Computed values

Compound; Case; Functional; Remark; Correlation energy U including structural relaxation [eV]
an interstitial O2 molecule in amorphous InGaZnO4; at a site beside a void where it rests at charge 0 as a triplet O2 molecule, with O bonded to no metal, and O bonded to Zn at 2.46 Å; HISS; "a learned potential made the glass; not checked against measurements, and a related check on crystals missed; one site in one model"; 1.09